Simulation summary

HSE gives monoclinic ordered BeHg0.5Zn0.5Te1.25Se0.75 in Cm (remark: doubtful: it includes the strain energy of another functional's geometry) an energy of mixing ΔE_mix (reference states: Be2HgZnTe4 and Be2HgZnSe4, both in space group P3m1) of 16.23 meV atom⁻¹.